Task: estimate the EAM (force field) result for the Fe-Ni compound FeNi₄ (No. 12) (under uniaxial strain of +1.6% in the [100] direction, other dimensions fixed).
Answer: energy relative to the unstrained structure 2.537 meV per atom and uniaxial stress (tension positive) 4.754 GPa

Task: estimate the PBEsol result for MgCoO₂ (magnesium cobalt oxide) (No. 26) ((001) in-plane biaxial strain of -2.25%, no out-of-plane cell relaxation) (remark: doubtful).
Answer: energy relative to the unstrained structure 11.96 meV per atom

Task: estimate the PBE+D4 result for 3C-carborundum (+1.5% (110) biaxial strain).
Answer: energy relative to the unstrained structure 7.969 meV per atom and average in-plane stress (tensile positive) 8.080 GPa

Task: estimate the PET-MAD-S 1.6 (machine-learned potential) result for rubidium graphite (No. 191) (-2% (0001) biaxial strain).
Answer: energy relative to the unstrained structure 19.21 meV per atom and average in-plane stress (tensile positive) -12.35 GPa

Task: estimate the MACE-MPA-0 (machine-learned potential) result for InGaN₂ (indium gallium nitride) (No. 31) (-1% axial strain in the [010] direction).
Answer: energy relative to the unstrained structure 0.793 meV per atom and uniaxial stress (tension positive) -1.829 GPa

Task: estimate the PBEsol result for Sr₄As₂O (No. 139) (-1.5% axial strain in the [110] direction).
Answer: energy relative to the unstrained structure 1.632 meV per atom and uniaxial stress (tension positive) -1.281 GPa

Q: What does LDA give for the Pt-Cd-Zn compound PtCd₂Zn (No. 123) (-2% axial strain in the [001] direction) (remark: doubtful)?
A: The energy relative to the unstrained structure is 1.539 meV per atom.

Task: estimate the EAM (force field) result for CoCuAl (F-43m) (+1% biaxial strain in the (111) plane).
Answer: energy relative to the unstrained structure 0.165 meV per atom and average in-plane stress (tensile positive) 0.142 GPa

Q: What does Stillinger-Weber (force field) give for Cd₂SeS (No. 115) (+1.5% (001) biaxial strain)?
A: The energy relative to the unstrained structure is 3.769 meV per atom and the average in-plane stress (tensile positive) is 1.504 GPa.

Task: estimate the PBE result for HgZn2Sn3P6 (P-4m2) (+3% biaxial strain in the (001) plane, other dimensions held).
Answer: energy relative to the unstrained structure 17.66 meV per atom and average in-plane stress (tensile positive) 3.684 GPa

Q: What does PET-MAD-S 1.6+D3(BJ) (machine-learned potential) give for nevskite (BiSe) (P-3m1) (+1.6% biaxial strain in the (0001) plane)?
A: The energy relative to the unstrained structure is 2.690 meV per atom and the average in-plane stress (tensile positive) is 0.900 GPa.

Task: estimate the non-SCC DFTB (tight binding) result for α-cristobalite silicon(IV) oxide (No. 92) (-1.5% axial strain in the [001] direction).
Answer: energy relative to the unstrained structure 0.350 meV per atom and uniaxial stress (tension positive) -0.551 GPa

Q: What does PET-OMAD-S+D3(BJ) (machine-learned potential) give for beta-hafnium chloronitride ((0001) in-plane biaxial strain of +2.4%, no out-of-plane cell relaxation)?
A: The energy relative to the unstrained structure is 16.14 meV per atom and the average in-plane stress (tensile positive) is 6.271 GPa.

Q: What does Stillinger-Weber (force field) give for Zn₃SSe₂ (No. 36) ((100) in-plane biaxial strain of -4.5%, no out-of-plane cell relaxation)?
A: The energy relative to the unstrained structure is 58.22 meV per atom and the average in-plane stress (tensile positive) is -11.09 GPa.

Q: What does SevenNet-0+D3(BJ) (machine-learned potential) give for GeSi₂N₄ (No. 6) (-1.6% axial strain in the [001] direction)?
A: The energy relative to the unstrained structure is 2.178 meV per atom and the uniaxial stress (tension positive) is -3.926 GPa.

Q: What does rigid-ion Morse (force field) give for BaSrZrTiO₆ (No. 216) ((001) in-plane biaxial strain of +2%, no out-of-plane cell relaxation)?
A: The energy relative to the unstrained structure is 12.21 meV per atom and the average in-plane stress (tensile positive) is 6.853 GPa.

Task: estimate the PET-MAD-S 1.6+D3(BJ) (machine-learned potential) result for SiGe₅N₈ (No. 6) (strained +1.5% in shear between [010] and [001]).
Answer: energy relative to the unstrained structure 0.635 meV per atom and shearing stress 1.147 GPa

Task: estimate the r²SCAN+D3(BJ) result for HfSSe (R3m) (-1.2% uniaxial strain along [1-100]).
Answer: energy relative to the unstrained structure 1.450 meV per atom and uniaxial stress (tension positive) -1.574 GPa

Q: What does PET-OMAD-S (machine-learned potential) give for TiGeSi₂N₄O₂ (No. 1) (under uniaxial strain of +2% in the [010] direction, other dimensions fixed)?
A: The energy relative to the unstrained structure is 3.099 meV per atom and the uniaxial stress (tension positive) is 3.770 GPa.

Task: estimate the optB88-vdW result for rock salt lead monotelluride (No. 225) (under uniaxial strain of +2% in the [001] direction, other dimensions fixed).
Answer: energy relative to the unstrained structure 4.212 meV per atom and uniaxial stress (tension positive) 1.751 GPa

Q: What does PBE give for AlBN₂ (No. 160) (+0.5% (0001) biaxial strain)?
A: The energy relative to the unstrained structure is 0.654 meV per atom and the average in-plane stress (tensile positive) is 2.725 GPa.

Task: estimate the PET-MAD-S 1.6 (machine-learned potential) result for a 2D sheet of scandium sesquitelluride (ε = +2% along the shortest lattice translation, zero transverse strain).
Answer: energy relative to the unstrained structure 2.622 meV per atom and uniaxial stress as force per unit width (positive for tension) 1.376 N/m

Q: What does PBEsol give for hafnium titanate (No. 119) (-1.6% (001) biaxial strain)?
A: The energy relative to the unstrained structure is 5.787 meV per atom and the average in-plane stress (tensile positive) is -4.517 GPa.

Task: estimate the PET-MAD-S 1.6 (machine-learned potential) result for Cd₃Be₃S₅Se (No. 156) (under uniaxial strain of +2% in the [0001] direction, other dimensions fixed).
Answer: energy relative to the unstrained structure 3.948 meV per atom and uniaxial stress (tension positive) 3.133 GPa